Computed values

Task: estimate the r²SCAN+rVV10 result for a gain peak (mostly the umbrella of CH3 bonded to Si) in the infrared difference spectrum (after less before, reacting groups only, field normal to the surface, 20 cm-1 line width) of the step O-H* + SiMe3(OEt) → O-SiMe2(OEt)* + CH4 on amorphous SiO2 with 4.1 OH per nm² (1.5 nm² cell) (remark: such values missed their lab check in r2SCAN+rVV10; one small patch, and a learned potential made the glass; the product may have lower forms).
Answer: harmonic vibrational frequency 1283 1/cm

Task: estimate the DFT-PBEsol result for the band of the scissor of NH2 bonded to Ge (one mode per cell) at the reacting site after the step NH3(g) → NH2* + H* (at neighbouring atoms of two dimers in one row (bare Ge and bare Ge)) on (2×1) reconstruction of clean Si(001) (2.4 nm² supercell) (remark: the product may have lower forms).
Answer: harmonic vibrational frequency 1488 1/cm

Task: estimate the r²SCAN+rVV10 result for the band of the N-H stretch of hydrogen-bonded NH2 bonded to Hf and Si (the higher in wavenumber of 2 such; one mode per cell) at the reacting site before the step N-H* + N-Hf(NH2)3* → (N)2Hf(NH2)2* + NH3 (earlier: HfCl4 binds at N-H and loses Cl as HCl, then NH3 replaces the grafted group's Cl with NH2, releasing HCl (three times)) on β-Si₃N₄(0001) covered with NH₂ (6.0 nm⁻²) and NH (6.0 nm⁻²) (1.5 nm² supercell) (remark: such values missed their lab check in r2SCAN+rVV10).
Answer: harmonic vibrational frequency 3372 1/cm and harmonic band position after H → D exchange 2446 1/cm